DFT results

* zinc-blende CdS in F-43m, +3% uniaxial strain along [110], other dimensions held: mTASK calculated minimum direct energy gap 2.792 eV [measured: unstrained CdS (sphalerite, F-43m): band gap = 2.42 eV (298 K)]
* orthorhombic CuC2N3 in Pnma: DD-RSH-CAM calculated minimum direct energy gap 5.747 eV